Compound & Space group & Method & Wavenumber of the lowest-lying optical phonon at the Brillouin zone centre (negative if imaginary) [cm⁻¹] \\
\hline
CaZr2Ir2 & I4/mmm & PET-OMAD-S (machine-learned potential) & 101.6 \\